| Formula | Case | Method | Remark | Result |
|---|---|---|---|---|
| O interstitial in amorphous InGaZnO<sub>4</sub> (cooling rate 270 K/ps) | at a site where it rests at charge 0 as a peroxide ion, with O bonded to In at 2.17 Å, In at 2.23 Å, In at 2.24 Å, and O bonded to Ga at 1.90 Å, In at 2.25 Å | r2SCAN | a learned potential made the glass; not checked against measurements, and a related check on crystals missed; a single hole may be bound too weakly; one site in one model; a lower form of another sort isn't counted | transition level below conduction band (0/-1) 0.62 eV; transition level below conduction band (-1/-2) 1.20 eV; transition level above valence band (0/-1) 0.67 eV; transition level above valence band (-1/-2) 0.09 eV |
| substitutional N on the O site in amorphous In-Zn-O (In:Zn = 1:1) | O site, originally CN = 4 with r(O–In) = 2.08, 2.09, 2.26, 2.33 Å | DD-PBE0 | a learned potential made the glass; not checked against measurements, and a related check on crystals missed; a single hole may be bound too weakly; one site in one model | transition level below conduction band (+1/0) 0.95 eV; transition level above valence band (+1/0) 1.66 eV |
| N on O's site in amorphous In-Ga-Zn oxide (In:Ga:Zn = 1:4:1) | at an O site originally bonded to Ga at 1.85 Å, Ga at 1.91 Å, Ga at 2.01 Å | DD-PBE0 | a learned potential made the glass; not checked against measurements, and a related check on crystals missed; one site in one model | transition level below conduction band (+1/-1) 1.08 eV; transition level above valence band (+1/-1) 2.75 eV |
| Cl on O's site in amorphous In-Ga-Zn oxide (In:Ga:Zn = 2:3:1) | mean over sites | HISS | a learned potential made the glass; not checked against measurements; some of its traps are shallow in r2SCAN, and may ionise in a larger cell | transition level below conduction band (+1/-1) -0.25 eV |
| substitutional F on the O site in amorphous In-Ga-O (In:Ga = 3:1) | at an O position whose bonds measured 1.93 and 1.93 Å to Ga and 2.13 Å to In before the defect was introduced | HISS | a learned potential made the glass; not checked against measurements; one site in one model | transition level below conduction band (+1/-1) -1.69 eV |
| amorphous indium gallium zinc oxide (In:Ga:Zn = 1:2:1 in atomic ratio) with interstitial hydrogen | 171-atom model no. 5 | DD-PBE0 | a learned potential made the glass; not checked against measurements | transition level below conduction band (+1/-1, between each charge's most stable site, counting only the hydride at -1) 0.09 eV; transition level below conduction band (+1/-1, between each charge's most stable site) 0.39 eV |
| F on O's site in amorphous In-Ga-Zn oxide (In:Ga:Zn = 2:1:2) | at an O site originally bonded to Zn at 2.03 Å, Zn at 2.08 Å, In at 2.11 Å, In at 2.25 Å | DD-PBE0 | a learned potential made the glass; not checked against measurements; one site in one model; includes a lasting rearrangement of the glass | transition level below conduction band (+1/-1) -0.41 eV |
| interstitial O in amorphous In-Ga-Zn oxide (In:Ga:Zn = 2:1:1) | at a site where it rests at charge 0 as a peroxide ion, with O bonded to Ga at 2.01 Å, In at 2.18 Å, and O bonded to In at 2.20 Å, In at 2.21 Å, In at 2.60 Å | HISS | a learned potential made the glass; not checked against measurements, and a related check on crystals missed; a single hole may be bound too weakly; one site in one model | transition level below conduction band (0/-1) 0.95 eV; transition level below conduction band (-1/-2) 1.15 eV; transition level above valence band (0/-1) 2.43 eV; transition level above valence band (-1/-2) 2.23 eV |
| interstitial O in amorphous In-Ga-O with an In/Ga atomic ratio of 1/1 | at a site where it rests at charge 0 as a peroxide ion, with O bonded to Ga at 1.97 Å, In at 2.23 Å, In at 2.53 Å, and O bonded to Ga at 1.85 Å, In at 2.34 Å | DD-PBE0 | a learned potential made the glass; not checked against measurements, and a related check on crystals missed; one site in one model | transition level below conduction band (0/-2) 1.46 eV; transition level above valence band (0/-2) 2.06 eV |
| interstitial H in amorphous In-Ga-O with an In/Ga atomic ratio of 1/2 | 180-atom model no. 3 | r2SCAN | a learned potential made the glass; not checked against measurements; the RPA puts such levels lower in energy | transition level below conduction band (+1/-1, between each charge's most stable site, counting only the hydride at -1) -0.87 eV; transition level below conduction band (+1/-1, between each charge's most stable site) -0.79 eV |
| V_O+2H complex in a-GaZnO (Ga:Zn = 5:1) | mean value over the sites | r2SCAN | a learned potential made the glass; not checked against measurements; the RPA puts such levels lower in energy | transition level below conduction band (+2/0) -0.11 eV; transition level below conduction band (+2/0, after any downhill hop at each charge) 0.02 eV |
| chlorine incorporated in place of oxygen in an amorphous oxide of In, Ga and Zn in the atomic ratio 10:1:1 | on the O site with neighbors In (2.08 Å), Zn (2.09 Å), In (2.11 Å) and In (2.52 Å) in the pristine host | HISS | a learned potential made the glass; not checked against measurements; one site in one model; may include the glass's own relaxation; includes a lasting rearrangement of the glass | transition level below conduction band (+1/-1) -1.24 eV |